First-principles data

At the GW (G0W0@PBE) level, Pb2ZrTiO6 (R3m) shows a theoretical smallest direct gap of 3.939 eV.